crystal  space group  method  average electron effective mass [mₑ]
SmLa₂Rb₃S₆  C2/m  r²SCAN+rVV10  0.64
Cu₂ErTbO₄  P-3m1  r2SCAN  0.78